DFT results

- addition OsO₄(g) + H₂(g) → OsO₂(OH)₂(g): PBE0-D3(BJ)//ωB97X-D3(BJ) (remark: not checked against measurements) singlet TS enthalpy relative to isolated reactants (T = 298 K) 88.0 kJ mol⁻¹
- the gas-phase reaction AlCl2(NH2) → AlCl(NH2) + Cl: CCSD(T)//PBE0-D3(BJ) (remark: not checked against measurements) bond dissociation enthalpy at 298 K 492.2 kJ mol⁻¹
- bond cleavage in SiH₄* to yield SiH₃* and H* on Rh(111) with an acetylacetonate adlayer of 1.9 ligands nm⁻², 1.57 nm² cell, acac: acetylacetonate: optB88-vdW//rev-vdW-DF2 (remark: the same calculation in rev-vdW-DF2 missed its lab check on clean surfaces' barriers; any barrier to entering the layer is left out; the saddle is mainly another motion than the bond's breaking) E_TS relative to the gas-phase reactant -0.42 eV
- diamond cubic Si [Fd-3m], Sb on Si's site next to interstitial H, net spin 0 μB at charge +2 and 1 μB at charge +1: DD-r2SCAN + one-dimensional multiphonon theory with HSE06 coupling (remark: one charge is never the lowest (negative U); the pair isn't bound at some charges; from an extrapolated curve; other routes probably dominate; such values missed their lab check badly, and real capture can be far faster) electron capture cross section by direct multiphonon emission at room temperature for the defect in charge state +2 1.5e-20 cm²
- SiO₂ on Si(001), Si dangling bond (backed by three Si, a model of the Pb1 centre) near the interface, 0.6 Å into the Si from interface 2, total charge 0, reaction: Si-H + H2O → Si-OH + H2: RPBE + transition-state theory with a kT/h prefactor (remark: one path at one site in one model; not checked against measurements) base-10 logarithm of the zero-point-corrected forward rate in s⁻¹ at 125 °C -2.5, base-10 logarithm of the zero-point-corrected forward rate in s⁻¹ at 400 °C 4.0
- splitting of Mo(PF)F* into co-products MoF* and PF* on the (110) face of molybdenum: rev-vdW-DF2 (remark: this method puts whole depositions too far uphill) reaction energy at infinite separation of the adsorbed species 0.15 eV
- freestanding (101)-oriented HfO₂ thin film 12 cation layers thick, cut from the ferroelectric orthorhombic Pca2_1 phase, polar axis c, bare: r2SCAN+rVV10 (remark: not checked against measurements) energy of the uncleaved crystal above the bulk monoclinic phase (space group P21/c) 44.8 meV per cation
- polar orthorhombic (Pca21) HfO2 with uncompensated vacancies on 3.12% of the O sites, stress-free, Hf32O62 cell, uniform polarization reversal with the polar and spacer layers swapping roles: r2SCAN+rVV10 (remark: not checked against measurements) relative energy of the reversed state (initial state = 0, dopants not redistributed) 14.8 meV per formula unit, P_s = ΔP/2 along the c axis 54.7 μC/cm2
- gas-phase reaction WI3 → WI2 + I: ωB97M-V//PBE0-D3(BJ) (remark: not checked against measurements) reaction enthalpy at 298 K 277.6 kJ mol⁻¹
- SiH₃Cl(ads) → SiH₂Cl(ads) + H(ads) on TiSi₂(111) (C54 phase, Si termination, Si precoverage 8.8 nm⁻²), 1.36 nm² cell: RPBE//rev-vdW-DF2 (remark: not checked against measurements) reaction energy at infinite separation of the adsorbed species -0.49 eV
- SiO2 [P3121], α-quartz structure, in uniaxial strain normal to (0001), lateral lattice held: r2SCAN length of the most stretched Si–O bond at 30% tensile strain 1.715 Å, length of the most stretched Si–O bond at 33% tensile strain 1.733 Å, length of the most stretched Si–O bond at 36% tensile strain 1.750 Å, length of the most stretched Si–O bond at 39% tensile strain 1.768 Å, length of the most stretched Si–O bond at 40.5% tensile strain 1.797 Å, length of the most stretched Si–O bond at 42% tensile strain 1.831 Å
- adsorbate-free anatase TiO₂(101), ordered monolayer of the amine C10H6F17N (R-NH2 → RNH2*, R = 1H,1H,2H,2H-perfluorodecyl), 2.58 molecules per nm², 1 per cell: rev-vdW-DF2 (remark: this kind of calculation missed its lab check; such tilts were far too large) cant angle of the chains from the surface normal 49 degrees
- amorphous In-Ga-Zn oxide (In:Ga:Zn = 4:1:1), In atom (neighbours O at 2.06, 2.14, 2.14, 2.25 and 2.27 Å; H at 1.95 Å; nearest metal In at 3.20 Å; 1.95 Å from the defect) at an O vacancy holding two H (charge 0; as two H on metals; the missing O was bonded to 3 In and 1 Zn; nearest metals In at 2.1 Å, In at 2.1 Å, In at 2.1 Å, In at 3.3 Å and In at 3.8 Å): LAK ΔSCF on r2SCAN geometries (remark: not checked against measurements; a learned potential made the glass; includes a lasting rearrangement of the glass) core-electron binding energy shift ΔCEBE of In 3d from the In mean in the defect-free film -0.55 eV
- am-InGaZnO₄, Zn atom (bonded to 5 O at 1.97 to 2.29 Å), defect-free, quenched sample 4: LAK on r2SCAN geometries (remark: such values missed their lab check; a learned potential made the glass) zinc-67 quadrupolar coupling C_Q -24.3 MHz
- amorphous oxide with a metal composition of In:Ga:Zn = 3:1:2, O atom (bonded to 4 In; 2.35 Å from the defect) at interstitial H (charge -1; as H on metal; nearest metals In at 1.8 Å, In at 2.0 Å, In at 2.8 Å, In at 3.0 Å and In at 3.4 Å): LAK on r2SCAN geometries (remark: such values missed their lab check; a learned potential made the glass; usually not the lowest form at this charge; includes a lasting rearrangement of the glass) nuclear quadrupole coupling constant C_Q of ¹⁷O -0.21 MHz
- GaF₃(011̄2), fivefold site, reaction Ga* + F* + Sn(acac)2(g) → Ga(acac)* + SnF(acac)(g) at a top Ga atom (originally bonded to 5 F), 2.01 nm² cell: ωB97M-V//r2SCAN+rVV10 (remark: not checked against measurements) reaction energy ΔE for taking up the ligand -1.47 eV
- amorphous In-Ga-Zn oxide (In:Ga:Zn = 1:3:6), O atom (neighbours Zn at 1.85 Å (which has 3 O), Zn at 1.90 Å (4 O), Zn at 1.94 Å (4 O); 2.81 Å from the defect) at an O vacancy (charge 0; the missing O was bonded to 1 In, 1 Ga and 1 Zn; nearest metals Ga at 1.7 Å, In at 1.8 Å, Zn at 2.5 Å, Zn at 3.3 Å and Zn at 3.5 Å): r2SCAN (remark: such values missed their lab check; a learned potential made the glass) nuclear quadrupole coupling constant C_Q of ¹⁷O 4.44 MHz, EFG asymmetry parameter η 0.59
- gaseous CoMe(CO), name: carbonyl(methyl)cobalt: binary-encounter-Bethe (BEB) theory on Hartree-Fock orbitals with an ωB97M-V threshold (remark: not checked against measurements; Hartree-Fock's electronic state may differ from DFT's) total electron-impact ionization cross section at 70 eV 8.34 Å², total electron-impact ionization cross section at 100 eV 8.42 Å², total electron-impact ionization cross section at 200 eV 7.22 Å², total electron-impact ionization cross section at 500 eV 4.60 Å², total electron-impact ionization cross section at 1000 eV 2.90 Å²
- gas-phase dissociation AlH(OiPr) → Al(OiPr) + H: r2SCAN-D4//ωB97X-D3(BJ) (remark: not checked against measurements) ΔE_diss(0 K) 1.66 eV
- am-Ga₂O₃, Ga atom (bonded to 6 O at 1.93 to 2.22 Å), defect-free, quenched sample 3: r2SCAN (remark: such values missed their lab check; a learned potential made the glass) nuclear quadrupole coupling constant C_Q of ⁷¹Ga -16.2 MHz, EFG asymmetry parameter η 0.51
- gaseous YCl2(NEtMe)⁻, doublet, anion of: dichloro(ethylmethylamido)yttrium: ωB97X-D3(BJ) Y–Cl distance (center to ligand) 2.529 Å, d(Y–N) 2.161 Å, Cl–Y–Cl valence angle 113 degrees, θ_min(Cl–Y–N) 109 degrees, largest chlorine–yttrium–nitrogen bond angle 114 degrees
- gas-phase dissociation AlH(OMe)2 → AlH(OMe) + OCH3: CCSD(T)//ωB97X-D3(BJ) (remark: not checked against measurements) ΔE_diss(0 K) 5.00 eV
- SiH3Cl adsorbed on W(110): optB88-vdW//rev-vdW-DF2 (remark: the same calculation in rev-vdW-DF2 missed its lab check; some starts fell apart, so it may be short-lived) binding energy to the surface (negative if bound) -2.51 eV, ΔE_form with SiH₄, HCl and H₂ gases as the energy reference -3.30 eV
- Co(0001) with one atom added on the surface, reaction CoCl2(NH3)2* → CoCl2(NH3)2(g) at the added Co atom (originally bonded to 3 Co), 1.31 nm² cell: RPBE//r2SCAN+rVV10 (remark: not checked against measurements; a state may be metastable; another spin state is close in energy) etch product desorption energy 1.22 eV